We ran HSE on RbOsIrP2 (I-4m2) and found that its calculated band gap including spin-orbit coupling is 0.00 eV.

When PoSe₅Tl₄ (I4/m, tetragonal) is calculated with HSE, the calculated band gap including spin-orbit coupling is 0.00 eV.

We ran HSE on SSiTh (I4/mmm, tetragonal) and found that its calculated band gap including spin-orbit coupling is 0.00 eV.

We ran r²SCAN on Mg₅Pt₄Zn₄ intermetallic (I4/m, tetragonal) and found that its calculated band gap including spin-orbit coupling is 0.00 eV.

We ran HSE on NiAs-type zirconium monotelluride (P6₃/mmc, hexagonal) and found that its calculated band gap including spin-orbit coupling is 0.00 eV.

When LaBi₂F₁₁ (lanthanum bismuth fluoride) (Ibam, orthorhombic) is calculated with HSE, the calculated band gap including spin-orbit coupling is 0.00 eV.

We ran HSE on AuIn5Se8 (F-43m) and found that its calculated band gap including spin-orbit coupling is 0.00 eV.

We ran r²SCAN on CaCuSn intermetallic (Pnma, orthorhombic) and found that its calculated band gap including spin-orbit coupling is 0.00 eV.

When Hf₄Ir₇Ga₆ intermetallic (Im3̄m, cubic) is calculated with r²SCAN, the calculated band gap including spin-orbit coupling is 0.00 eV.

When PtRh₂Te₆ (platinum rhodium telluride) (P3̄1m, trigonal) is calculated with HSE, the calculated band gap including spin-orbit coupling is 0.00 eV.

When ScHfZr2N (P4/mmm) is calculated with r²SCAN, the calculated band gap including spin-orbit coupling is 0.00 eV.

We ran r²SCAN on La3NiGa3Sn2 (P-62m) and found that its calculated band gap including spin-orbit coupling is 0.00 eV.

We ran HSE on Sr4Hf3ZrO12 (P-1) and found that its calculated band gap including spin-orbit coupling is 5.61 eV.

When Sc₂HfTaC₄ (scandium hafnium tantalum carbide) (P2/m, monoclinic) is calculated with r²SCAN, the calculated band gap including spin-orbit coupling is 0.00 eV.

We ran HSE on TaRuP (tantalum ruthenium phosphide) (Pnma, orthorhombic) and found that its calculated band gap including spin-orbit coupling is 0.00 eV.

We ran HSE on HgSnS (mercury tin sulfide) (Cmcm, orthorhombic) and found that its calculated band gap including spin-orbit coupling is 0.00 eV.